Simulation summary

Task: estimate the r2SCAN+rVV10 result for the reaction O-SiHMe2* + H2O → O-SiMe2(OH)* + H2 (co-reactant's ligand exchange; following O-H* + SiH2Me2 → O-SiHMe2* + H2; the grafted Si is bonded to one O of the surface) on amorphous SiO2 with 4.1 OH per nm² (1.45 nm² cell) (remark: one patch of a glass that a learned potential made).
Answer: bond distance of the new Si-O bond in the product state 1.65 angstrom and bond distance of the new H-O bond in the product state 0.98 angstrom